Computed values

Calculations on the Br_{S} defect in 1T-HfS2 (P-3m1, no. 164) with r2SCAN+rVV10 yield a Q_Bader(Br), q = +1 of -0.63 e.